ordered W1.5Mo1.5CrN4 (space group P3m1) by hybrid DFT (HSE06) → formation energy -0.20 eV/atom